At the DFT-PBEsol level, the (110) surface of Rh4NiIn5 (P4/mmm) (8.8 Å film) shows a surface energy of 1.3 J/m².
At the DFT-r2SCAN level, the (10-11) surface of Co2NiCu2 (R-3m) (6.4 Å film) shows a surface energy of 2.3 J/m².
At the vdW-DF-cx level, ordered AlP₀.₄As₀.₆ (100) (C2) (13.3 Å film) (remark: doubtful: it includes the strain energy of another functional's geometry) shows a surface energy of 1.7 J/m².
At the r²SCAN+D3(BJ)-ATM level, In₅N₃P₂ (11-20) (R3m) (7.5 Å film) shows a surface energy of 0.8 J/m².
At the DFT (LDA) level, TiNiAg (110) (I4mm) (11.2 Å film) (remark: doubtful: it includes the strain energy of another functional's geometry) shows a surface energy of 2.1 J/m².
At the MACE-MPA-0 (machine-learned potential) level, the (001) surface of Cs2PbBrI3 (Immm) (9.5 Å film) shows a surface energy of 0.1 J/m².
According to DFT-r2SCAN, Ti₂WCo₃Ge₃ (010) (Amm2) (10.5 Å film) (remark: doubtful) has a surface energy of 2.2 J/m².
At the DFT-HSE06 level, LaYNiCu (010) (Amm2) (3.8 Å film) (remark: doubtful: it includes the strain energy of another functional's geometry) shows a surface energy of 1.0 J/m².
At the PET-MAD-S 1.6 (machine-learned potential) level, the (001) facet of molybdenum (Mo) (Pm-3n) (3.1 Å film) shows a surface energy of 3.1 J/m². Measurements on Mo (phase not stated) find a mean surface energy of 2.63 J/m² (at melting point, in vacuum, zero creep).
At the DFT-HSE06 level, Sc₂SbTe (110) (P4/mmm) (8.7 Å film) (remark: doubtful: it includes the strain energy of another functional's geometry) shows a surface energy of 0.5 J/m².
According to DFT-PBEsol, ordered SnSi₁.₅Ge₀.₅C₂ (010) (Imm2) (5.1 Å film) has a surface energy of 1.5 J/m².
At the MS-PBEl level, RuPt₂Al₄ (11-20) (R-3m) (10.5 Å film) (remark: doubtful: it includes the strain energy of another functional's geometry) shows a surface energy of 1.9 J/m².
At the DFT-r2SCAN level, In₅NP₂Sb₂ (11-20) (R3m) (6.3 Å film) (remark: doubtful: the cells may differ in a second way, such as a distortion that only some of them made, so their differences needn't come from the stated change) shows a surface energy of 0.4 J/m².
According to HSE12, La₂RhAs₂ (10-10) (P6₃/mmc) (11.0 Å film) (remark: doubtful: it includes the strain energy of another functional's geometry) has a surface energy of 1.3 J/m².
At the MACE-MPA-0 (machine-learned potential) level, the (010) facet of potassium manganese chloride (KMnCl₃) (P2₁/m) (7.8 Å film) (remark: not the ground state) shows a surface energy of 0.1 J/m².
According to DFT (LDA), IrCoGe₂ (110) (P4/mmm) (8.2 Å film) (remark: doubtful: it includes the strain energy of another functional's geometry) has a surface energy of 1.1 J/m².